Q: What does PBEsol give for Pt_2 on F-terminated TiN(111), F filling every site of the next N layer (lowest-energy isomer located, incl. any surface reaction) (remark: the same calculation in r2SCAN+rVV10 missed its lab check; may include a change of the surface itself; it reacts with the surface, and a lower structure may well be missing; the program warned about an electronic state; an idealized termination)?
A: The average energy per atom needed to remove all atoms of the cluster from the surface to vacuum as free atoms is 4.51 eV.